Computed values

formula; symmetry; case; theory; remark; result
CrRh₆Sn; P4/mmm; -; PBEsol+DMFT; -; "largest lasting moment of a d shell in the paramagnet 1.158 μB; largest instantaneous moment of a d shell 2.422 μB"
Ga₆P₄AsSb; Pm; -; DD-RSH-CAM; -; "calculated widest gap near the Fermi level 1.101 eV; calculated gap between filled and empty levels 1.101 eV"
In₃Ga₃PSb₅; Cm; lead replacing indium (next to 1 P and 3 Sb), 1 in 9; PBEsol; -; calculated gap between filled and empty levels 0.000 eV
Rb₂RhCo₂S₄; Fmmm; (110) facet, 7.4 Å film; PBEsol; -; net moment 0.35 μB/atom
In₂Ga₂Al₂AsSb₅; P1; -; HSE06; -; calculated band gap 0.90 eV
Zn₂GaPN₄; I4̄; (100) facet, 8.9 Å film; HSEsol; -; ionization energy 6.94 eV
Ca2Sc2Sb2P; I4/mmm; neutral P-on-Sb antisite, 35-atom cell, from the pure elements; MS-PBEl; doubtful: it includes the strain energy of another functional's geometry; defect formation energy 0.09 eV
Sr₂CaMgCu₄P₄; C2/m; -; PBEsol; doubtful: it relaxed to a cell whose proportions differ from the given one's by over 8%; "density of states within about 0.4 eV of the Fermi level 0.142 states/eV per atom; highest zone-centre vibration of the computed cell 344.6 cm⁻¹; energy of mixing from SrCaCu2P2 and SrMgCu2P2 in the P-3m1 structure 16.24 meV/atom"
AgTlRhF₆; P312; neutral copper in an interstitial position, 27-atom cell; PBEsol+DMFT; -; "largest lasting moment of a d shell in the paramagnet 0.978 μB; largest instantaneous moment of a d shell 0.992 μB"
Sr₄Fe₃IrSi₄; P4̄m2; neutral vacancy on the iron sublattice (site 3 of 3), 24-atom cell, from the pure elements; HSE06; doubtful: it includes the strain energy of another functional's geometry; defect formation energy 0.06 eV
Nb2Co2GaBi; I-42d; neutral Ga vacancy, 24-atom cell; r2SCAN+rVV10; -; "calculated widest gap near the Fermi level 0.396 eV; calculated gap between filled and empty levels 0.000 eV"
Ir₂AuZn₃; P4/mmm; (110) facet, 8.7 Å film; r2SCAN+SOC; -; work function 5.02 eV
Be₂ZnSe₃; Cc; (010) facet, 16.9 Å film; PBEsol; -; electron affinity 3.49 eV
CaPd2GaGe; P4/nmm; (100) surface, 6.2 Å film; r²SCAN; -; surface energy 1.08 J/m2
Ir₃PtCu₄; C2/m; -; r²SCAN; -; energy of formation 0.15 eV/atom
ordered Tl₂S₀.₅Se₀.₅; P1̄; -; optB88-vdW; -; calculated band gap 0.00 eV